DFT results

With r2SCAN, we obtain for interstitial H (Hᵢ) in Ga₉Zn₂Ca₂Na in Immm a binding energy of a single interstitial H atom of -0.38 eV, a volume change on inserting one H atom of 3.8 Å^3 and a change in total magnetic moment of the cell on adding one H atom of 0.00 μ_B.
With HSE06, we obtain for Mg₈Th₆Na₂RbP₈N₆H in I4/mmm a theoretical E_g^dir of 1.91 eV.
Calculations on Be₃Ac₄O₉ in Amm2 with HSEsol yield a magnetic moment per atom of 0.00 μB/atom.
Calculations on Au₂BaO₂ in I4₁/amd with r2SCAN+rVV10 yield a ΔE_f of -1.28 eV/atom.
With r2SCAN, we obtain for MgB in P6₃/mmc a ΔE_f of 0.17 eV/atom.
Calculations on Sc₂YSbO₇ in Cmcm with HSE06 yield a theoretical E_gap of 5.34 eV.
Calculations on Sc₁₅AcTe₁₆ in P3̄m1 with r2SCAN+rVV10 yield a ΔE_f of -1.34 eV/atom.
With r2SCAN, we obtain for the (310) surface of BaIr4Bi12 in Im-3 a work function Φ of 4.17 eV.
Calculations on Ag15MgCd8AlGe7Se32 in P1 with HSEsol yield a ΔE_f of -0.44 eV/atom.
Calculations on the (100) surface plane of Be₃Zn₂Te₅ in Cmc2₁ with r2SCAN yield an E_vac − E_VBM of 5.59 eV.
With r2SCAN, we obtain for the (101) surface plane of Ir₃NiSi₂ in P4̄m2 (non-spin-polarized) a surface energy of 2.11 J m-2.
With a fit to the RPA's screening (on r2SCAN's bands), we obtain for Ca3CdZnAs2S2 in P21/m a screening parameter of 1.24 Å⁻¹.